{"compound": "Ba3In2O6", "space_group": "No. 139", "method": "rSCAN", "remark": "doubtful: it includes the strain energy of another functional's geometry", "formation energy [eV/atom]": -2.4}